Simulation summary

Cu2NiZn (No. 123), -1% biaxial strain parallel to (001)
functional: RPBE
density of states within about 0.2 eV of the Fermi level: 0.310 states/eV per atom
mean Fermi velocity: 5.813 10⁵ m/s
energy relative to the unstrained cell: 1.432 meV/atom
mean in-plane stress, positive in tension: -1.737 GPa